compound; symmetry; case; measured; method; calculated direct gap E_g,dir [eV]
hexagonal barium bromide; -; uniaxial [1-100] strain of +1.5%; -; DFT (r2SCAN); 4.310
Ag2CdI4; I-42m; -; -; hybrid DFT (HSE06); 2.963
4H-silicon carbide; -; -; SiC (cubic, F-43m): smallest direct gap 6.0 eV (300 K); hybrid DFT (HSE06); 4.407
NaMgBN2; No. 119; -; -; GW (G0W0 from r2SCAN); 4.974